clean (0001)-oriented α-Al2O3 surface, S atom (bonded to C, and to Al of the surface) of intact adsorbed COS, coverage 0.73 × 10¹⁴ cm⁻² by r2SCAN+rVV10 => bond length d(S-C) 1.72 angstrom, d(S–Al_surf) 2.29 angstrom, height along the surface normal, measured from the adsorbate-free slab's topmost heavy atom 2.6 angstrom